Simulation summary

Task: estimate the DFT-HSE06 result for orthorhombic Nb2Mg3O8 (Cmce, No. 64).
Answer: calculated minimum direct band gap 6.19 eV

Task: estimate the Boltzmann equation in r2SCAN+rVV10, with Be's mass set to 24.3 result for tetragonal Be4Te3Se (P-4m2, No. 115) (temperature: 300, grain: 20, mass of: Be, mass: 24.3).
Answer: orientationally averaged lattice thermal conductivity κ_lat with boundary scattering in 20 nm grains and the mass of one element changed (r²SCAN-BTE, T = 300 K) 6.05 W/mK

Task: estimate the DFT-r2SCAN result for a (110)-oriented surface of cubic ZnIr2Hf (Fm-3m, No. 225).
Answer: surface energy 2.30 J/m2

Task: estimate the r2SCAN, quasi-harmonic to first order result for hexagonal Sn2GaFe3 (P6/mmm, No. 191).
Answer: direction-averaged linear expansion coefficient αL(300 K) computed with the r2SCAN functional 12.1 ppm/°C, mean linear CTE (300–1000 K, r2SCAN) 12.9 ppm/°C, thermodynamic Gruneisen parameter γth at T = 300 K from the r2SCAN meta-GGA 1.65 and r2SCAN thermal pressure coefficient at 300 K 3.77 MPa/K

Q: What does DFT-r2SCAN give for tetragonal iron hemiboride (I4/mcm, No. 140)?
A: The net magnetization is 1.55 μB/atom.
Experimentally, Fe2B (I4/mcm) has a saturation moment per atom of 1.27 μB (extrapolated to 0 K).

Q: What does DFT-r2SCAN give for trigonal AlGeO3 (P-31m, No. 162)?
A: The mean sound velocity (Debye average) is 4.63 km/s, the maximum sound velocity over all directions is 8.99 km/s, the minimum acoustic velocity v_min over all propagation directions is 3.17 km/s, the polycrystalline specific acoustic impedance ρv_L is 32.4 MRayl and the minimum lattice thermal conductivity at 300 K (Cahill model) is 1.36 W/mK.

Q: What does r2SCAN+U give for triclinic Mo4Gd2O15 (P-1, No. 2)?
A: The heat of formation is -2.47 eV/atom.

Q: What does r2SCAN, for the best-conducting or the mean polarisation give for orthorhombic Al3Sc7 (Immm, No. 71) (remark: above a zero of ε1 at 0.67 eV that is too damped to count)?
A: The lowest plasmon energy for the electric field along the most conductive direction or averaged over directions is 13.69 eV.

Q: What does DFT-r2SCAN give for a (01-15)-oriented surface of rhombohedral Rh4MgSc3 (R-3m, No. 166)?
A: The work function Φ is 3.62 eV.

Task: estimate the evGW0 result for brownmillerite Sr2In2O5 (Ima2).
Answer: calculated band gap 3.07 eV

Q: What does DD-RSH-CAM with spin-orbit coupling give for orthorhombic La2Ba2Se5 (Cmcm, No. 63)?
A: The calculated band gap is 2.53 eV.

Task: estimate the r2SCAN+rVV10 result for cubic RuMg2Ge (Fm-3m, No. 225).
Answer: mean atomic volume 15.9 Å3/atom

Task: estimate the optB86b-vdW result for tetragonal OsSrSi (P4/nmm, No. 129).
Answer: calculated density 7.49 g/cm^3, decomposition energy (negative if stable) 19 meV/atom and density of states at the Fermi level 0.49 per eV per atom

Q: What does isotropic Eliashberg theory in r2SCAN give for tetragonal Cu4SrP3 (P4/mmm, No. 123)?
A: The isotropic Eliashberg Tc (r2SCAN, SOC-corrected where applicable) is 0.0 K.

Task: estimate the DFT-r2SCAN result for tetragonal TlIr2Sm5 (I4/mcm, No. 140) (no spin).
Answer: mean atomic volume 27.1 Å3/atom

Task: estimate the DD-r2SCANH with spin-orbit coupling result for tetragonal ScBiO4 (I4_1md, No. 109).
Answer: DD-r2SCANH minimum direct gap minus fundamental gap 0.00 eV

Q: What does a thermal average over PBEsol's bands (fitted to HSE06's) give for tetragonal ZnCdMg2S4 (I-42m, No. 121)?
A: The electron conductivity effective mass (HSE06) is 0.245 m_0.

Task: estimate the DFT-r2SCAN result for tetragonal SnMnTl2Te4 (I-42m, No. 121).
Answer: wavenumber of the lowest optical phonon at the Γ point 18 cm⁻¹

Task: estimate the DFT-r2SCAN result for FeB-type manganese monoboride.
Answer: heat of formation -0.47 eV/atom
In the lab, it shows a formation enthalpy of -75.3 kJ/mol, or -0.39 eV/atom (orthorhombic, 298.15 K).

Q: What does AMSET (on r2SCAN's bands) give for tetragonal bismuth sesquioxide (P-42_1c, No. 114)?
A: The electron mobility (μe) in the PD is 51.5 cm²/Vs and the photodiode hole mobility μh is 1.5 cm²/Vs.

Task: estimate the r2SCAN+U result for triclinic Mo2CrLiO8 (P-1, No. 2) (remark: without LO-TO splitting).
Answer: highest Γ-point phonon frequency 993 cm⁻¹

Task: estimate the DFT-HSE06 result for triclinic TlTeI3 (P1, No. 1).
Answer: net magnetization 0.00 μB/atom

Q: What does DFT-r2SCAN give for a (11-2)-oriented surface of monoclinic SrGeP2O8 (C2/m, No. 12)?
A: The E_vac − E_VBM is 7.70 eV.

Q: What does DFT-r2SCAN give for ScTi2N3 (Immm)?
A: The Fermi-surface variation of the superconducting energy gap Δ calculated with r2SCAN is 54 %, the clean-limit coherence length (r2SCAN) is 133 nm, the λL (clean limit, r2SCAN) is 40 nm, the λep⟨(ħω)²⟩ with the r²SCAN functional is 1068 meV², the logarithmic average phonon frequency ω_log in r2SCAN is 36.2 meV and the thermodynamic critical field μ₀H_c(T = 0 K) is 48 mT.